DFT results

With LAK with a full core hole on r2SCAN geometries, we obtain for an O atom (neighbours Ga at 1.80 Å (which has 4 O), In at 2.08 Å (6 O), In at 2.31 Å (5 O)) in amorphous InGaZnO4 (cooled at 3 K/ps) (defect-free, quenched sample 1, 1 eV broadening, energy scale calibrated to ZnO's measured peak) (remark: not checked against measurements; a learned potential made the glass) a σ_peak (O K-edge absorption, 1st of 2 peaks) of 0.92 Mb and a X-ray absorption cross-section σ at the 2nd of 2 O K-edge peaks of 0.87 Mb.